Simulation summary

Crystal & Space group & Case & Method & Remark & Result \\
\hline
Ca2Au3InGa4 & P-4m2 & Cd substituting for Ga (site 1 of 3), 12.5% Cd & HISS & - & DOS near E$_F$ (about ±0.4 eV) 0.342 states/eV per atom \\
Ni$_3$RuLa$_2$Si$_4$ & P$\bar{4}$m2, tetragonal & neutral Si monovacancy (V$_{\mathrm{Si}}$) (site 1 of 3), 30-atom host supercell & PBEsol & - & DOS near E$_F$ (about ±0.4 eV) 0.565 states/eV per atom \\
Mg7AlPt4 & Imma & far pair & r2SCAN & - & DOS near E$_F$ (about ±0.4 eV) 0.311 states/eV per atom \\
LaCu6Si2 & P4/mmm & Sb substituting for Si, 25% Sb & rev-vdW-DF2 & - & DOS near E$_F$ (about ±0.4 eV) 0.363 states/eV per atom \\
In$_3$CuPd$_4$ & P4/mmm, tetragonal & - & TM & - & DOS near E$_F$ (about ±0.4 eV) 0.335 states/eV per atom \\
RhMo$_3$Nb$_4$ & Pmmm, orthorhombic & - & r2SCAN & - & DOS near E$_F$ (about ±0.4 eV) 0.631 states/eV per atom \\
GaZn$_3$Au$_4$Sr$_2$ & C222, orthorhombic & Al substitutional on Zn (Al$_{\mathrm{Zn}}$) (4-fold site), site fraction 1/9 & r2SCAN & - & DOS near E$_F$ (about ±0.4 eV) 0.404 states/eV per atom \\
GaZnBa & Pnma, orthorhombic & - & r2SCAN & - & DOS near E$_F$ (about ±0.4 eV) 0.643 states/eV per atom \\
La2Cr2C3 & C2/m & Mo substituting for Cr, 1 in 8 & HSE06 & - & DOS near E$_F$ (about ±0.4 eV) 0.444 states/eV per atom \\
D022 Pd$_3$Ta & I4/mmm, tetragonal & - & PBEsol & - & DOS near E$_F$ (about ±0.4 eV) 0.389 states/eV per atom \\
Au5Al & P-62m & neutral Al-on-Au antisite (next to 2 Al and 10 Au), 36-atom cell & r2SCAN & - & DOS near E$_F$ (about ±0.4 eV) 0.288 states/eV per atom \\
Pt$_4$S$_2$Se$_3$Te$_3$ & Pm, monoclinic & neutral Pt monovacancy (V$_{\mathrm{Pt}}$) (site 2 of 4), 24-atom host supercell & PBEsol & - & DOS near E$_F$ (about ±0.4 eV) 0.355 states/eV per atom \\
SrInB2O6 & R-3 & neutral O interstitial, 40-atom cell & PBEsol & doubtful: the average over energy may be far from the value at the Fermi level itself, and can even change the other way & DOS near E$_F$ (about ±0.4 eV) 0.465 states/eV per atom \\
HfZrGe2As2 & P4mm & Si substituting for As (5-fold site), 1 in 8 & PBEsol & - & DOS near E$_F$ (about ±0.4 eV) 0.342 states/eV per atom \\
B2 MnNi & - & In substitutional on Mn (In$_{\mathrm{Mn}}$), site fraction 1/16 & optB88-vdW & - & DOS near E$_F$ (about ±0.4 eV) 0.777 states/eV per atom; spin polarisation near the Fermi level -43.42 %; cell spin magnetic moment 64.65 μ_B; maximum site-projected spin moment 3.497 μ_B \\
MoTiN & P4/nmm, tetragonal & - & PBEsol & - & DOS near E$_F$ (about ±0.4 eV) 0.562 states/eV per atom; G$_{Hill}$ 126.0 GPa; E$_{Hill}$ 326.4 GPa; c$_{11}$ 445.5 GPa; c$_{12}$ 120.8 GPa; c$_{13}$ 201.0 GPa \\